Calculated properties

Formula, Space group, System, Functional, Computed VBM–CBM gap [eV]
ordered Sn0.25Si0.75O2, "Pmmm, #47", -, GGA-PBEsol, 3.1
SrCaPd2O6, Amm2, -, HSE, 2.3
intermetallic CeAg2Cd, "Fm-3m, #225", lattice parameters set to CeAg2In values, r²SCAN, 0.0
LiY2AuO2Te2, P-4m2, on the lattice of LiLa2AuO2Te2, HSE, 1.7
1T-silicon ditelluride, -, -, HSE, 0.0
Rb2CuAuC4, Pmmm, at 0.5 GPa, HSE, 3.0
cadmium mercury zinc sulfide Cd2HgZnS4, "R3m, #160", under uniaxial strain of +1% in the [1-100] direction, DSH+SOC, 1.9
CdGaAlSe3Te, "P1, #1", -, evGW0@r²SCAN, 2.9